Computed values

Formula; Symmetry; Case; Method; dNN(C–S) at q = +4 [Å]; Magnitude of the C displacement from its lattice site for defect charge +4 [Å]; dNN(C–Ge) at q = 0 [Å]; Magnitude of the C displacement from its lattice site for defect charge 0 [Å]; dNN(C–Ge) at q = -1 [Å]; Magnitude of the C displacement from its lattice site for defect charge -1 [Å]
Ge4SeS3; P-1, No. 2; substitutional carbon impurity at the sulfur site (C_S), ordered alloy, Wyckoff position 2i, coordinated by 3 Ge at an average distance of 2.43 Å; DD-RSH-CAM; 1.76; 3.20; 1.83; 0.52; 1.99; 0.30